Computed values

1. InGaZnO$_4$ in the amorphous state, O atom (neighbours In at 2.09 Å (which has 5 O), In at 2.11 Å (6 O), In at 2.12 Å (6 O); 2.71 Å from the defect) at interstitial H (charge -1; as H on metal; nearest metals Zn at 1.7 Å, In at 1.9 Å, Zn at 2.4 Å, In at 3.1 Å and Ga at 3.5 Å): LAK on r²SCAN geometries (remark: such values missed their lab check; a learned potential made the glass; usually not the lowest form at this charge) quadrupole coupling C_Q of ¹⁷O 5.15 MHz, field-gradient asymmetry η 0.73
2. Si(100)-(2×1) with 0.5 ML NH$_2$ and 0.5 ML H (one of each on every dimer, NH$_2$ all on one side of the row), band of the antisymmetric N-H stretch of NH2 bonded to Hf and Si (one mode per cell) at the reacting site after the step N-H* + HfCl4 → N-HfCl3* + HCl, cell covering 1.2 square nanometres: rev-vdW-DF2 (remark: not checked against measurements; the product may have lower forms) infrared intensity (per cell, field normal to the surface) 0.4 km/mol
3. freestanding polar orthorhombic (Pmn2_1) HfO$_2$ (011) slab with 5 cation layers, indexed on a 3.4 × 5.1 × 3.8 Å cell, with 4 H2O taken up on each face per 43 Å² cell, faces named by its polarization as cut: r²SCAN+rVV10 (remark: not checked against measurements; the film left that phase as it relaxed, and what it became depends on the search) effective coordination number in cation layer 1 (counted from the polarization's positive face) 6.7, effective coordination number in cation layer 2 (counted from the polarization's positive face) 6.7, effective coordination number in cation layer 3 (counted from the polarization's positive face) 6.7, effective coordination number in cation layer 4 (counted from the polarization's positive face) 6.7, effective coordination number in cation layer 5 (counted from the polarization's positive face) 6.6
4. Sb adatom on suspended graphene with a double vacancy in which 4 of the edge carbons are substituted by O, at its adsorption site: r²SCAN+rVV10 (remark: this method missed its lab check) distance from the sheet's mid-plane 3.18 Å